- Zn diffusion along the coincidence interface of Ru(0001) with Ti-terminated TiN(111), commensurate 16:13 interface supercell, rotated 13.9°, TiN strained 0.3%/0.3%: RPBE (remark: the same calculation in r2SCAN missed its lab check; an idealized interface) migration energy of the Zn–vacancy pair on Ru sites along [2-1-10] 1.96 eV, migration energy of the Zn–vacancy pair on Ru sites along [01-10] 1.96 eV